When a carbon–nitrogen defect pair (C_i–N_i) in elemental silicon-I (charge -1, Cs symmetry) is calculated with RPBE at r²SCAN's lattice, the mean distance from N to 3 Si neighbours (for the defect's N, 64-site cell, one k-point) is 1.754 Å and the mean distance from C to 3 Si neighbours (for the defect's C, 64-site cell, one k-point) is 1.790 Å.